DFT results

Hafnium-site gold in tetragonal perovskite SrHfO3 (1 of 8 replaced) was studied in r2SCAN (remark: doubtful), where its energy of substitution equals 12.42 eV.
Copper-site silver in Na5CuO2S (P4/mmm) (1 of 4 replaced) was studied in MACE-MPA-0 (machine-learned potential), where its energy of substitution equals 0.73 eV.
Ga substituting for Ge in Sr2Au4Al3Ge (P-4m2) (1 in 4) was studied in r2SCAN, where its energy of substitution equals -0.45 eV.
Magnesium-site gold in Ba2MgBi2 (C2/c) (1 of 6 replaced) was studied in LDA (remark: doubtful: it includes the strain energy of another functional's geometry), where its energy of substitution equals 0.93 eV.
Within r2SCAN+SOC, Ge substituting for Ga (next to 2 Ca, 8 Ga and 2 Ir) in CaIrGa4 (Pmma) (1 in 16) (remark: doubtful: it includes the strain energy of another functional's geometry) is found to have an energy of substitution of 0.30 eV.
Cobalt-site zinc (next to 2 Co and 10 Cu) in Co2PtCu5 (Cmmm) (1 of 8 replaced) was studied in HSE06 (remark: doubtful), where its energy of substitution equals 0.00 eV.
Selenium-site bismuth (site 1 of 2) in a sheet of Sb2Se3 (1 of 18 replaced) was studied in PET-OMat-S (machine-learned potential), where its energy of substitution equals 1.21 eV.
Hf substituting for V in V4Co5Sb5 (I-4) (1 in 8) was studied in PET-OMat-S (machine-learned potential), where its energy of substitution equals -0.86 eV.